- Li2BeCl4 (space group No. 148): r²SCAN0 formation enthalpy -1.91 eV/atom [measured: Li2BeCl4 (phase not stated): formation enthalpy = -1320 kJ/mol (298 K)]
- Cs2Ag2HgAs2 (space group No. 12): r²SCAN cell volume per atom 40.2 Å3/atom
- AuV3O6 (space group P21): r²SCAN+U cell volume per atom 12.5 Å3/atom
- CdFeInO4 (space group No. 74): r²SCAN+U magnetic moment per atom 0.00 μB per atom